Computed values

Crystal	Space group	Method	Remark	La2PbI2–La2GeI2 mixing energy (R-3m endmembers as reference) [meV per atom]
La4PbGeI4	C2/m	PBE0	doubtful: it includes the strain energy of another functional's geometry	7.492